{"formula": "BeCdZn2O4", "sg": "R3m", "xc": "r2SCAN+D3(BJ)-ATM", "hole eff. mass (directional harmonic avg.) [m₀]": 0.758}